Calculated properties

(010)-oriented Ti₄TaRu surface (C2/m), film 4.5 angstroms in thickness | PBEsol | E_vac − EF: 4.27 eV
BeCdSe₂ (Pna2₁), Sb_Se defect (site 1 of 2), 1-in-16 replacement | PBEsol | theoretical maximum bandgap in the neighbourhood of the Fermi energy: 1.229 eV | theoretical energy separation between the highest filled and lowest empty states: 0.000 eV